Compound, Symmetry, Theory, Result
"Si: silicon with 1 Ni, 1 P and 2 H added, and 2 Si removed, structure 12856c", -, r²SCAN, energy relative to the initial configuration -0.28 eV
La2O2Te, I4/mmm, an optimally tuned hybrid (PBE-based), optimally tuned short-range exact-exchange fraction 31.9 %; second central moment of the Wannier function used in the tuning procedure 3.46 Å²